r²SCAN predicts that intermetallic Ca2LaNi (No. 99) has a lattice constant a of 3.581 Å, a lattice constant c of 9.667 Å, a density of 3.720 g/cm³ and a mean distance to the nearest neighbour of 3.138 Å.
r²SCAN predicts that AuK2Br2Cl2 (No. 65) ((001) in-plane biaxial strain of -0.5%) has a lattice constant a of 9.808 Å, a lattice constant b of 10.73 Å, a lattice constant c of 4.177 Å, a density of 3.822 g/cm³, a mean distance to the nearest neighbour of 2.702 Å and a shortest distance from K to its first shell of neighbours of 3.231 Å.
r²SCAN gives Rh2PdAuNi4Ge4 (I4mm) a volume of 13.4 Å³/atom.
rVV10 predicts that GeSb2STe3 (No. 160) (remark: without LO-TO splitting) has a highest zone-center phonon frequency of 195 cm-1.
r²SCAN gives barium copper nickel germanide (Ba2CuNiGe6) (No. 38) (2 GPa) (remark: without LO-TO splitting) a highest zone-center phonon frequency of 218 cm-1.
SevenNet-l3i5 (machine-learned potential) predicts that magnesium zinc oxide (MgZn7O8) (No. 156) has a volume of 12.4 Å³/atom.
HSE predicts that Ta2CrFe (Fm-3m) (+3% biaxial strain in the (001) plane) (remark: without LO-TO splitting) has a highest zone-center phonon frequency of 320 cm-1.
r²SCAN predicts that TlGaPBi (Cc) has a density of states within about 0.2 eV of the Fermi level of 0.027 states/eV per atom.